Calculated properties

Crystal & Space group & Method & Remark & Result \\
\hline
As$_{4}$Hf$_{2}$Ni$_{2}$Rh$_{2}$Zr & Pm & DFT-r2SCAN & - & product of resistivity and electron mean free path along the least favourable axis 54.3 ×10⁻¹⁶ Ω m² \\
CsPCl6 & R-3m & r²SCAN+rVV10 & - & minimum P–Cl interatomic distance 2.16 angstrom; minimum Cs–Cl interatomic distance 3.73 angstrom \\
Cu$_{4}$PaSi$_{3}$ & P4/mmm & DFT-r2SCAN & - & electron occupation of the 6d subshell per protactinium atom 3.4; occupied Pa 6d band centre relative to E$_{F}$ -3.45 eV; electron occupation of the 5f subshell per protactinium atom 1.7; occupied Pa 5f band centre relative to E$_{F}$ -1.18 eV; electron occupation of the 3d subshell per copper atom 9.7; occupied Cu 3d band centre relative to E$_{F}$ -3.75 eV \\
BiF$_{6}$K & Ia$\bar{3}$ & DFT-r2SCAN & - & mean Bader basin volume V$_{Bader}$ of K 20.8 Å^3; mean Bader basin volume V$_{Bader}$ of Bi 11.6 Å^3; mean Bader basin volume V$_{Bader}$ of F 17.1 Å^3 \\
Cu$_{4}$S$_{16}$Ti$_{7}$ & R3m & DFT-r2SCAN & - & product of resistivity and electron mean free path along the least favourable axis 467 ×10⁻¹⁶ Ω m² \\
Ag$_{2}$Al$_{4}$La$_{3}$ & C2/m & DFT-r2SCAN & - & mean Bader basin volume V$_{Bader}$ of La 23.9 Å^3; mean Bader basin volume V$_{Bader}$ of Ag 28.3 Å^3; mean Bader basin volume V$_{Bader}$ of Al 23.0 Å^3 \\
AgSr$_{6}$Zn & I4/mmm & DFT-r2SCAN & - & single-crystal elastic constant C11 28.0 GPa; single-crystal elastic constant C12 14.7 GPa; single-crystal elastic constant C13 10.4 GPa; single-crystal elastic constant C33 31.3 GPa; single-crystal elastic constant C44 11.2 GPa; single-crystal elastic constant C66 16.9 GPa \\
Ba4YNb3O12 & Im-3m & DFT-r2SCAN & - & mean Bader basin volume V$_{Bader}$ of Ba 22.2 Å^3; mean Bader basin volume V$_{Bader}$ of Y 11.5 Å^3; mean Bader basin volume V$_{Bader}$ of Nb 9.7 Å^3; mean Bader basin volume V$_{Bader}$ of O 13.4 Å^3 \\
Br$_{6}$CaCeRb & P$\bar{3}$1c & r²SCAN+U & - & mean Bader basin volume V$_{Bader}$ of Rb 30.8 Å^3; mean Bader basin volume V$_{Bader}$ of Ca 13.9 Å^3; mean Bader basin volume V$_{Bader}$ of Ce 21.2 Å^3; mean Bader basin volume V$_{Bader}$ of Br 45.4 Å^3 \\
filled β-Mn-type Mo$_{3}$NPd$_{2}$ & - & DFT-r2SCAN & - & mean Bader basin volume V$_{Bader}$ of Mo 13.2 Å^3; mean Bader basin volume V$_{Bader}$ of Pd 15.5 Å^3; mean Bader basin volume V$_{Bader}$ of N 8.8 Å^3 \\
Pr2SiO4(CO3) & P-1 & DFT-HSE06 & 4f levels left out & theoretical band gap 6.3 eV \\
Al$_{24}$La$_{4}$Pt$_{9}$ & P$\bar{1}$ & DFT-r2SCAN & - & volume 18 Å³ per atom \\